First-principles data

Within RPBE on rescaled r²SCAN geometries, a free-standing (110) nanofilm (thickness 1.09 nm) of cubic Ir [Fm3̄m] (d = 8 ML, current parallel to [001], T = 300 K) (remark: not checked against measurements; a lower magnetic state may have been missed; functionals differ widely on its moments) is found to have a ballistic Landauer conductance per width of 19.6 G₀/nm, a specific ballistic conductance Gb/A of 1.38 ×10¹⁵ S/m², a Sharvin conductance per unit area relative to the bulk value of 0.688 and a conductivity relative to bulk at the same constant relaxation time of 0.385.
A free-standing (101̄0) nanofilm (thickness 1.12 nm) of hexagonal MoP [P6̄m2] (8 atomic layers thick, different top and bottom surfaces, ordered adsorption of H (9.7 atoms/nm²) on the P-terminated top only, conduction along [0001] at 300 K) was studied in PBEsol on rescaled r²SCAN geometries (remark: not checked against measurements), where its ballistic Landauer conductance per width equals 7.25 G₀/nm, its specific ballistic conductance Gb/A equals 0.504 ×10¹⁵ S/m², its Sharvin conductance per unit area relative to the bulk value equals 0.665, its conductivity relative to bulk at the same constant relaxation time equals 0.393 and its G_bal/G_bal,clean along the same crystal direction equals 0.822.
Within r2SCAN, a free-standing 1.17 nm thick (001) film of MoSi2 [I4/mmm] (9 atomic layers, both faces Si-terminated and cut 1.29 Å above the next Mo layer, with 9.7 H atoms/nm² adsorbed in an ordered layer on the top face, 300 K, current along [010]) (remark: not checked against measurements) is found to have a ballistic Landauer conductance per width of 5.23 G₀/nm, a specific ballistic conductance Gb/A of 0.346 ×10¹⁵ S/m², a Sharvin conductance per unit area relative to the bulk value of 3.19, a conductivity relative to bulk at the same constant relaxation time of 2.16 and a G_bal/G_bal,clean along the same crystal direction of 1.54.
Within r2SCAN, a free-standing (101̄0) nanofilm (thickness 1.88 nm) of hexagonal Ru [P6₃/mmc] (thickness 16 atomic layers, two Ru-terminated surfaces, each cut 0.78 Å above the underlying layer, T = 300 K, I ∥ [0001]) (remark: not checked against measurements; magnetic here, unlike the bulk, perhaps spuriously; functionals differ widely on its moments) is found to have a ballistic Landauer conductance per width of 26.9 G₀/nm, a specific ballistic conductance Gb/A of 1.11 ×10¹⁵ S/m², a Sharvin conductance per unit area relative to the bulk value of 0.661, a conductivity relative to bulk at the same constant relaxation time of 0.432 and a majority-spin ballistic conductance fraction G_maj/(G_maj + G_min) of 52 %.
A free-standing (100) nanofilm (thickness 1.71 nm) of cubic Rh [Fm3̄m] (d = 9 ML, current parallel to [001], T = 300 K) was studied in RPBE on rescaled r²SCAN geometries (remark: not checked against measurements), where its ballistic conductance per width G/W at -0.2 eV relative to the Fermi level equals 41.6 G₀/nm, its ballistic conductance per width G/W at -0.1 eV relative to the Fermi level equals 39.7 G₀/nm, its ballistic conductance per width G/W at +0.1 eV relative to the Fermi level equals 42.7 G₀/nm and its ballistic conductance per width G/W at +0.2 eV relative to the Fermi level equals 41.6 G₀/nm.
Within RPBE on rescaled r²SCAN geometries, a free-standing (111) nanofilm (thickness 3.07 nm) of cubic Al₃Sc [Pm3̄m] (13-atomic-layer slab, ordered N adsorption on the top side at a coverage of 3.5 × 10¹⁴ atoms/cm², conduction along [101̄] at 300 K) (remark: not checked against measurements) is found to have a ballistic Landauer conductance per width of 13.9 G₀/nm, a specific ballistic conductance Gb/A of 0.346 ×10¹⁵ S/m², a Sharvin conductance per unit area relative to the bulk value of 0.617, a conductivity relative to bulk at the same constant relaxation time of 0.400 and a G_bal/G_bal,clean along the same crystal direction of 0.920.
A free-standing (111) nanofilm (thickness 1.84 nm) of cubic CoSi₂ [Fm3̄m] (18-atomic-layer slab, both surfaces Si-terminated, unrelaxed spacing of 0.77 Å to the subsurface Co layer, ordered N adlayer (8.2 atoms/nm²) on the top surface, T = 300 K, transport along [101̄]) was studied in PBEsol on rescaled r²SCAN geometries (remark: not checked against measurements), where its ballistic conductance per width G/W at -0.2 eV relative to the Fermi level equals 16.8 G₀/nm, its ballistic conductance per width G/W at -0.1 eV relative to the Fermi level equals 15.5 G₀/nm, its ballistic conductance per width G/W at +0.1 eV relative to the Fermi level equals 14.7 G₀/nm and its ballistic conductance per width G/W at +0.2 eV relative to the Fermi level equals 13.6 G₀/nm.
A free-standing (110) nanofilm (thickness 0.67 nm) of cubic Mo [Im3̄m] (3-atomic-layer slab, ordered Cl adsorption on the top side at a coverage of 7.1 × 10¹⁴ atoms/cm², conduction along [11̄1̄] at 300 K) was studied in RPBE on rescaled r²SCAN geometries (remark: not checked against measurements; the adsorbed atoms are so close that they probably repel and overlap), where its ballistic conductance per width G/W at -0.2 eV relative to the Fermi level equals 10.5 G₀/nm, its ballistic conductance per width G/W at -0.1 eV relative to the Fermi level equals 10.1 G₀/nm, its ballistic conductance per width G/W at +0.1 eV relative to the Fermi level equals 9.92 G₀/nm and its ballistic conductance per width G/W at +0.2 eV relative to the Fermi level equals 10.2 G₀/nm.